Simulation summary

| formula | space group | case | method | remark | result |
|---|---|---|---|---|---|
| CaHfGe2O7 | #5 | mobile holes (h⁺) | r2SCAN + spin-orbit coupling | - | Seebeck coefficient at 900 K (doping 1e+18 per cm³) 821 μV/K; Seebeck coefficient at 900 K (doping 1e+19 per cm³) 623 μV/K; Seebeck coefficient at 900 K (doping 1e+20 per cm³) 425 μV/K; Seebeck coefficient at 900 K (doping 1e+21 per cm³) 229 μV/K |
| Cs2U2O7 | C2/m | holes | HSE06 + spin-orbit coupling | - | Seebeck coefficient at 900 K (doping 1e+18 per cm³) 718 μV/K; Seebeck coefficient at 900 K (doping 1e+19 per cm³) 520 μV/K; Seebeck coefficient at 900 K (doping 1e+20 per cm³) 322 μV/K; Seebeck coefficient at 900 K (doping 1e+21 per cm³) 130 μV/K |
| Y2HfO5 | #63 | electron transport | HSE06 + spin-orbit coupling | - | Seebeck coefficient at 900 K (doping 1e+18 per cm³) -552 μV/K; Seebeck coefficient at 900 K (doping 1e+19 per cm³) -356 μV/K; Seebeck coefficient at 900 K (doping 1e+20 per cm³) -171 μV/K |
| Al2BiSb | #122 | mobile holes (h⁺) | HSE06 + spin-orbit coupling | - | Seebeck coefficient at 900 K (doping 1e+18 per cm³) 526 μV/K; Seebeck coefficient at 900 K (doping 1e+19 per cm³) 367 μV/K; Seebeck coefficient at 900 K (doping 1e+20 per cm³) 183 μV/K |
| Sc2(CN2)3 | #12 | electron transport | HSE06 + spin-orbit coupling | - | Seebeck coefficient at 900 K (doping 1e+18 per cm³) -688 μV/K; Seebeck coefficient at 900 K (doping 1e+19 per cm³) -490 μV/K; Seebeck coefficient at 900 K (doping 1e+20 per cm³) -292 μV/K; Seebeck coefficient at 900 K (doping 1e+21 per cm³) -100 μV/K |
| tetragonal CsAuBr3 perovskite | #139 | electron transport | r2SCAN + spin-orbit coupling | The undoped crystal's own electrons and holes change the coefficient by 10 μV/K or more up to 10¹⁹ per cm³ at 600 K and up to 10¹⁹ at 900 K, and the second set's often at heavier doping and lower temperature too. Those values hang on the gap, and on giving electrons and holes the same relaxation time. r2SCAN usually makes a gap too narrow. HSE06 gives these bands a gap of 0.72 eV | Seebeck coefficient at 900 K (doping 1e+18 per cm³) -30 μV/K; Seebeck coefficient at 900 K (doping 1e+19 per cm³) -152 μV/K; Seebeck coefficient at 900 K (doping 1e+20 per cm³) -199 μV/K; Seebeck coefficient at 900 K (doping 1e+21 per cm³) -53 μV/K |
| CaAlSiN3 | #4 | mobile holes (h⁺) | r2SCAN + spin-orbit coupling | - | Seebeck coefficient at 900 K (doping 1e+18 per cm³) 776 μV/K; Seebeck coefficient at 900 K (doping 1e+19 per cm³) 577 μV/K; Seebeck coefficient at 900 K (doping 1e+20 per cm³) 380 μV/K; Seebeck coefficient at 900 K (doping 1e+21 per cm³) 190 μV/K |
| Ag2PdP2O7 | #15 | electron transport | r2SCAN + spin-orbit coupling | - | Seebeck coefficient at 900 K (doping 1e+18 per cm³) -742 μV/K; Seebeck coefficient at 900 K (doping 1e+19 per cm³) -547 μV/K; Seebeck coefficient at 900 K (doping 1e+20 per cm³) -348 μV/K; Seebeck coefficient at 900 K (doping 1e+21 per cm³) -147 μV/K |